Computed values

r²SCAN predicts that interstitial fluorine (F_i) diffusion in Au (path: the lowest for long-range travel) (remark: the same calculation in PBEsol missed its lab check) has a ΔP_min, lowest principal value of the transition-state elastic dipole tensor less the orientational average of the ground-state one (P > 0 for expansion) of -1.6 eV, a middle principal value of the elastic dipole difference between the transition state and the orientational average of the ground state, positive for expansion of 0.2 eV and a largest eigenvalue of ΔPij = Pij(saddle) − ⟨Pij(ground state)⟩ averaged over orientations (positive for lattice expansion) of 0.2 eV. LDA gives Hf0.5Zr0.5O2 in the tetragonal P42/nmc phase with 6.25% germanium substitution on the cation sublattice (epitaxial constraint: polar phase (001), biaxial strain -1%, orientation of lowest energy for this phase, 1 SQS, Hf15Zr15Ge2O64) (remark: not checked against measurements) an average high-frequency dielectric constant ε∞ of 5.32. HSE06 gives NbTe4 (niobium telluride) (space group P4/mcc) (cell and coordinates from the r²SCAN meta-GGA) (remark: without dispersion, so weakly bound layers or chains may lie too far apart) a ⟨vF⟩ of 5.78 ×10⁵ m/s. PBEsol (partly with r²SCAN force constants) + T-matrix and Boltzmann transport gives hydrogen at the nitrogen position (H_N) in GaN (gallium nitride) (charge state 0, off-center H resembling a vacancy-interstitial pair, defect density 1e20 cm⁻³) (remark: the same calculation in r2SCAN missed its lab check; from a small supercell, whose images affect the defect strongly) a mean phonon-defect scattering rate at 1 THz (force-constant perturbation only) of 0.61 ns⁻¹, a mean phonon-defect scattering rate at 1.5 THz (force-constant perturbation only) of 4.5 ns⁻¹, a mean phonon-defect scattering rate at 2 THz (force-constant perturbation only) of 30 ns⁻¹, a mean phonon-defect scattering rate at 3 THz (force-constant perturbation only) of 99 ns⁻¹, a mean phonon-defect scattering rate at 4 THz (force-constant perturbation only) of 75 ns⁻¹ and a mean phonon-defect scattering rate at 6 THz (force-constant perturbation only) of 72 ns⁻¹.